DFT results

## Ba17Ca9CrO27 [No. 8]
PBE0 results
crystallographic density Dx: 5.36 g/cc
energy relative to the most stable decomposition products: 109 meV/atom

## (001) Mn6FeZnN2 surface [No. 123]
r2SCAN results
remark: on the MnZn side of (001), next to Mn and Zn
E_ads(dissociated H2, adjacent fragments, r2SCAN): 0.09 eV

## ScSbS3 [No. 11], V_S defect
the study of a defect in HSE06 (with r2SCAN+rVV10's lattice and size correction) results
HSE06 defect acceptor level above the VBM: 1.05 eV
ΔE between deepest V_anion level and nearest band edge (HSE06): 0.37 eV
donor level below the CBM (HSE06): 0.92 eV

## (213) Ag3BeTe4 surface [No. 121]
r2SCAN results
remark: perhaps lowered by a distortion
surface energy γ: 0.23 J/m²

## Sr6CaSn(BO3)6 [No. 148]
DD-r2SCANH with spin-orbit coupling results
theoretical bandgap energy: 7.81 eV

## Sc3Te [No. 63]
r2SCAN+rVV10 results
Wulff shape elongation: 1.04
flatness of the equilibrium crystal shape: 1.07
fraction of the Wulff shape covered by the predominant {hkl} family: 36 %
average surface energy of the equilibrium crystal shape: 1.152 J/m²
E_f of a 5 nm nanoparticle: -0.485 eV per atom
sphericity Ψ of the equilibrium particle shape: 0.95

## (010) Ra3In2(PO4)4 surface [No. 14]
r2SCAN results
surface energy γ: 0.74 J/m²

## Na4SeO5 [No. 2]
r2SCAN results
average volume per atom: 12.1 Å³ per atom

## Sr2AlCrAsO3 [No. 129]
HSE06 results
theoretical bandgap energy: 0.00 eV

## AgMg2GaSe4 [No. 121]
HSE06 results
theoretical bandgap energy: 2.53 eV

## (311) Zr4Zn2N surface [No. 227]
r2SCAN+rVV10 results
surface energy γ: 2.21 J/m²

## Ag2Ga2SeS3 [C2]
HSE06 with spin-orbit coupling results
difference between the direct and fundamental band gaps (HSE06+SOC): 0.00 eV
HSE06 band gap reduction due to spin-orbit coupling: 0.01 eV

## CaCu2S2 [No. 164]
r2SCANh results
theoretical minimum direct band gap: 2.34 eV
crystallographic density Dx: 4.48 g/cc
energy relative to the most stable decomposition products: -2 meV/atom

## PtGe4 [No. 68]
r2SCAN results
theoretical bandgap energy: 0.00 eV

## Sc5SbSe5 [C2/m]
r2SCAN+rVV10 results
magnetization M: 0.00 μB per atom

## ScGaN2 [Pmc21]
HSE06 results
theoretical bandgap energy: 3.65 eV

## (011) ZrAsSe surface [No. 71]
the study of adsorption in HSE06 (starting from r2SCAN+rVV10's structures) results
HSE06 adsorption energy of O: 0.44 eV
HSE06 adsorption energy of S: 0.20 eV
E_ads(O) − E_ads(S) (HSE06): 0.24 eV

## LiGe3SbTe5 [R3m], (10-14) surface
r2SCAN+rVV10 results
remark: may be polar
surface energy γ: 0.43 J/m²

## LaMgAl4 [No. 191]
r2SCAN, from the Fermi surface results
mean free-carrier plasma frequency ωpl: 4.38 eV

## Mo5Te2Se6 [No. 64]
r2SCAN+D4 results
enthalpy of formation: -0.30 eV per atom

## Cu2CdGeSe3S [No. 8]
r2SCAN results
enthalpy of formation: -0.44 eV per atom

## Zr32C31 [No. 221]
r2SCAN results
bulk modulus K: 224 GPa

## A-site-ordered perovskite YCu3V4O12
r2SCAN results
shear elastic modulus: 115 GPa
Young's modulus of elasticity: 296 GPa

## PrSbO4 [No. 14]
r2SCAN results
shear elastic modulus: 41 GPa
Young's modulus of elasticity: 113 GPa

## (4-1-32) Ca13Au7 surface [No. 148]
r2SCAN results
surface energy γ: 0.43 J/m²

## alumotantite (AlTaO4)
r2SCAN results
self-trapped hole level depth: 2.06 eV
stabilisation energy of the self-trapped hole relative to the delocalised hole: 0.704 eV

## BeSiSb2 [No. 122]
r2SCAN+rVV10 results
crystallographic density Dx: 4.79 g/cc
energy relative to the most stable decomposition products: 39 meV/atom
cohesive energy Ec: 3.53 eV per atom

## Cd3(AsO4)2 [P21/c], (010) surface
r2SCAN+rVV10 results
ionization potential (IP): 7.57 eV

## LaGeSe3 [P21/c], (011) surface
r2SCAN+rVV10 results
surface energy γ: 0.51 J/m²

## Zr3NiGe3 [C2/m]
r2SCAN results
shear elastic modulus: 82 GPa
Young's modulus of elasticity: 207 GPa

## TeS2 [No. 166], Ni_i defect
r2SCAN+rVV10, against HSE06's band edges results
deepest defect transition level, from the nearer of the VBM and CBM: 0.35 eV

## In5SnSb3Te [No. 20]
r2SCAN+rVV10 results
enthalpy of formation: -0.20 eV per atom